Computed values

When the reaction O-H* + Hf(OtBu)4 → O-Hf(OtBu)3* + tBuOH (Hf(OtBu)4 = tetrakis(tert-butoxo)hafnium) at a full inhibitor layer of bis(dimethylamino)dimethylsilane (bound by SiMe2(NMe2)2 + H* → SiC4H12N* + C2H7N; 2.1 per nm²), less one molecule per cell, on amorphous SiO2 surface with an OH density of 4.1 nm⁻² (1.45 nm² surface unit cell, gas-phase pressure of 10 Pa) is calculated with transition-state theory on ωB97M-V//r²SCAN+rVV10 (remark: not checked against measurements; crowded by its periodic images; one patch of a glass that a learned potential made; the reference layer relaxed to a lower form; the slab has a lower form; with estimated vibrations), the Arrhenius activation energy for reaction from the adsorbed state (250 °C) is 0.45 eV and the base-10 logarithm of the unimolecular rate constant from the adsorbed state in s⁻¹ at 250 °C is 7.3.